amorphous In-Zn-O with In:Zn = 2:1, In atom (bonded to 6 O at 2.07 to 2.46 Å), no defects, quench #7
functional: r2SCAN with semicore states
remark: such values missed their lab check, which had only other elements; a learned potential made the glass; the sign means little, as η is near 1
¹¹⁵In quadrupolar coupling constant C_Q: 325 MHz